## cubic SiC (3C, F-43m) with 6.25% of the carbon atoms replaced by phosphorus (3.0×10²¹ cm⁻³), regularly spaced neutral dopants, constrained to the pristine r2SCAN cell, no SO coupling
r²SCAN results
remark: not checked against measurements
Ω_cell × rms electron–dopant matrix element M_kk′ for k and k′ 1.44 Å⁻¹ apart at 0.00 eV from the band edge: 64 eV Å³

## InGaZnO4 (space group R3m) doped with 1.4×10²¹ cm⁻³ Sb on 11.1% of the Zn sites, periodically doped crystal, Ga and Zn segregated by layer, neutral dopants, cell held at the pristine r2SCAN size and shape, no spin-orbit interaction
HSE06 on r2SCAN geometries results
remark: not checked against measurements
Ω_cell × rms electron–dopant matrix element M_kk′ for k and k′ 0.73 Å⁻¹ apart at 1.51 eV from the band edge: 160 eV Å³

## heavily silicon-doped β-Ga2O3 (C2/m) with dopants occupying 8.33% of the gallium sites (3.2×10²¹ atoms/cm³), periodic supercell, dopant charge state q = 0, site next to 4 O, undoped r2SCAN cell parameters, SOC not included
TASK on r2SCAN geometries results
remark: not checked against measurements
Ω_cell × rms electron–dopant matrix element M_kk′ for k and k′ 0.87 Å⁻¹ apart at 1.74 eV from the band edge: 9 eV Å³

## Sb-doped Si3Ge (P-4m2, 0.694% of Si sites substituted, 2.5×10²⁰ cm⁻³), ordered alloy, periodic array of neutral dopants, site beside 2 Si and 2 Ge, at the undoped r2SCAN lattice, site symmetry mm2, no spin-orbit coupling
TASK on r2SCAN geometries results
remark: not checked against measurements; another form is close in energy, and other methods may prefer it
Ω_cell × rms electron–dopant matrix element M_kk′ for k and k′ 0.38 Å⁻¹ apart at 0.18 eV from the band edge: 13 eV Å³

## SiGe (F-43m) with 6.25% of the Ge atoms replaced by Sb (1.5×10²¹ cm⁻³), atomically ordered alloy, neutral dopants on a regular lattice, r2SCAN cell of the dopant-free crystal, SOC off
TASK on r2SCAN geometries results
remark: not checked against measurements
Ω_cell × rms electron–dopant matrix element M_kk′ for k and k′ 1.13 Å⁻¹ apart at 0.07 eV from the band edge: 66 eV Å³

## heavily doped Ge (Fd-3m) with Sn substituting for 0.463% of the host atoms (2.0×10²⁰ cm⁻³), neutral dopants in a periodic supercell, undoped r2SCAN lattice parameters, without SOC, CBM taken at L
TASK on r2SCAN geometries results
remark: not checked against measurements
Ω_cell × rms electron–dopant matrix element M_kk′ for k and k′ 1.11 Å⁻¹ apart at 0.03 eV from the band edge: 34 eV Å³

## bulk ZnO (P63mc) in which yttrium occupies 2.78% of the zinc positions (impurity density 1.2×10²¹ cm⁻³), regularly spaced neutral dopants, constrained to the pristine r2SCAN cell, no SO coupling
LAK on r2SCAN geometries results
remark: not checked against measurements
Ω_cell × rms electron–dopant matrix element M_kk′ for k and k′ 0.60 Å⁻¹ apart at 1.05 eV from the band edge: 30 eV Å³

## heavily doped SiGe (F-43m) with 0.926% substitution of Ge by P ([P] = 2.2×10²⁰ cm⁻³), atomically ordered alloy, neutral dopants on a regular lattice, r2SCAN cell of the dopant-free crystal, SOC off
LAK on r2SCAN geometries results
remark: not checked against measurements
Ω_cell × rms electron–dopant matrix element M_kk′ for k and k′ 0.38 Å⁻¹ apart at 0.00 eV from the band edge: 55 eV Å³

## GaAs (F-43m) with 6.25% of the Ga atoms replaced by Ge (1.4×10²¹ cm⁻³), regularly spaced neutral dopants, constrained to the pristine r2SCAN cell, no SO coupling
LAK on r2SCAN geometries results
remark: not checked against measurements
Ω_cell × rms electron–dopant matrix element M_kk′ for k and k′ 1.11 Å⁻¹ apart at 0.41 eV from the band edge: 91 eV Å³

## heavily doped Ge (Fd-3m) with Sb substituting for 1.56% of the host atoms (6.8×10²⁰ cm⁻³), neutral dopants in a periodic supercell, undoped r2SCAN lattice parameters, without SOC, CBM taken at L
HSE06 on r2SCAN geometries results
remark: not checked against measurements
Ω_cell × rms electron–dopant matrix element M_kk′ for k and k′ 0.96 Å⁻¹ apart at 0.02 eV from the band edge: 6 eV Å³

## cubic SiC (3C, F-43m) with 3.7% of the carbon atoms replaced by phosphorus (1.8×10²¹ cm⁻³), regularly spaced neutral dopants, constrained to the pristine r2SCAN cell, no SO coupling
TASK on r2SCAN geometries results
remark: not checked against measurements
Ω_cell × rms electron–dopant matrix element M_kk′ for k and k′ 0.96 Å⁻¹ apart at 0.89 eV from the band edge: 47 eV Å³

## Si (Fd-3m) with C on 1.56% of the Si sites (7.7×10²⁰ cm⁻³), periodic array of neutral dopants, at the undoped r2SCAN lattice, no spin-orbit coupling
TASK on r2SCAN geometries results
remark: not checked against measurements
Ω_cell × rms electron–dopant matrix element M_kk′ for k and k′ 0.58 Å⁻¹ apart at 0.04 eV from the band edge: 33 eV Å³

## Sb-doped Si3Ge (P-4m2, 6.25% of Ge sites substituted, 7.5×10²⁰ cm⁻³), atomically ordered alloy, neutral dopants on a regular lattice, r2SCAN cell of the dopant-free crystal, SOC off
LAK on r2SCAN geometries results
remark: not checked against measurements
Ω_cell × rms electron–dopant matrix element M_kk′ for k and k′ 0.57 Å⁻¹ apart at 0.21 eV from the band edge: 4 eV Å³

## InGaZnO4 (R3m) with Al on 6.25% of the Zn sites (7.7×10²⁰ cm⁻³), crystal with Ga and Zn in separate layers, periodic array of neutral dopants, at the undoped r2SCAN lattice, no spin-orbit coupling
r²SCAN results
remark: not checked against measurements
Ω_cell × rms electron–dopant matrix element M_kk′ for k and k′ 0.60 Å⁻¹ apart at 1.09 eV from the band edge: 3 eV Å³

## heavily doped Ge (Fd-3m) with Pb substituting for 1.56% of the host atoms (6.8×10²⁰ cm⁻³), neutral dopants in a periodic supercell, undoped r2SCAN lattice parameters, without SOC, CBM taken at L
HSE06 on r2SCAN geometries results
remark: not checked against measurements
Ω_cell × rms electron–dopant matrix element M_kk′ for k and k′ 0.96 Å⁻¹ apart at 0.02 eV from the band edge: 42 eV Å³

## heavily lutetium-doped β-Ga2O3 (C2/m) with dopants occupying 8.33% of the gallium sites (3.2×10²¹ atoms/cm³), periodic supercell, dopant charge state q = 0, site next to 6 O, undoped r2SCAN cell parameters, SOC not included
r²SCAN results
remark: not checked against measurements
Ω_cell × rms electron–dopant matrix element M_kk′ for k and k′ 0.87 Å⁻¹ apart at 1.74 eV from the band edge: 25 eV Å³